| Crystal | Symmetry | Case | Functional | Electronic DOS in a window of about ±0.4 eV centered on the Fermi energy [states/eV per atom] |
|---|---|---|---|---|
| Sc4Rh7Ge6 | Im-3m, No. 229 | Hf at the Sc position, 1/8 substitution | r2SCAN-L | 0.426 |